Computed values

1. ZnNaHP2O7 (space group P-1): r2SCAN shifted to the HSE06 gap long-wavelength limit of the optical refractive index n∞ 1.61, high-frequency relative permittivity 2.60, n at 589 nm 1.62, long-wavelength refractive-index anisotropy 0.043, birefringence at a wavelength of 589 nm 0.044, Vd 81